formula & space group & functional & result \\
\hline
monoclinic ordered Sn$_{0.75}$Si$_{0.25}$O$_{2}$ & C2 & DFT-r2SCAN & mean nearest-neighbour (NN) distance of tin for a coordination number of 4 2.052 angstrom \\
monoclinic Si$_{5}$C$_{3}$Sn$_{2}$ & Cm & DFT-r2SCAN & mean nearest-neighbour (NN) distance of tin for a coordination number of 4 2.679 angstrom \\
monoclinic SnSi$_{5}$ & Pm & DFT-PBEsol & mean nearest-neighbour (NN) distance of tin for a coordination number of 4 2.541 angstrom \\
monoclinic SnCSi$_{6}$ & Pm & DFT-PBEsol & mean nearest-neighbour (NN) distance of tin for a coordination number of 4 2.437 angstrom; mean nearest-neighbour (NN) distance of carbon for a coordination number of 4 2.084 angstrom \\
monoclinic HfSnGe$_{3}$SiN$_{8}$ & Pm & DFT-PBE & mean nearest-neighbour (NN) distance of tin for a coordination number of 4 2.040 angstrom; mean nearest-neighbour (NN) distance of hafnium for a coordination number of 4 2.008 angstrom \\
monoclinic ordered Sn$_{0.1875}$Si$_{0.125}$Ge$_{0.6875}$ & Pm & DFT-r2SCAN & mean nearest-neighbour (NN) distance of tin for a coordination number of 4 2.618 angstrom; mean nearest-neighbour (NN) distance of silicon for a coordination number of 4 2.497 angstrom \\
monoclinic Sn$_{2}$Si$_{4}$C$_{5}$Ge & Cm & DFT-r2SCAN & mean nearest-neighbour (NN) distance of tin for a coordination number of 4 2.230 angstrom \\
monoclinic ordered Sn$_{0.5}$Si$_{0.5}$O$_{2}$ & Cc & DFT-PBE & mean nearest-neighbour (NN) distance of tin for a coordination number of 4 1.966 angstrom \\
triclinic Ge$_{3}$SnSi$_{2}$N$_{8}$ & P1 & DFT-PBE & mean nearest-neighbour (NN) distance of tin for a coordination number of 4 2.002 angstrom \\
monoclinic SnGeSiN$_{4}$ & P2$_{1}$/m & DFT-PBE & mean nearest-neighbour (NN) distance of tin for a coordination number of 4 2.028 angstrom \\
monoclinic SnPb$_{2}$GeSi$_{8}$ & Cm & DFT-PBEsol & mean nearest-neighbour (NN) distance of tin for a coordination number of 4 2.579 angstrom; mean nearest-neighbour (NN) distance of lead for a coordination number of 4 2.618 angstrom \\
triclinic SnGeSi$_{2}$O$_{8}$ & P1 & DFT-PBEsol & mean nearest-neighbour (NN) distance of tin for a coordination number of 4 1.948 angstrom \\